PBEsol run on WIr₂Co [#40] finished: E_f = -0.3 eV per atom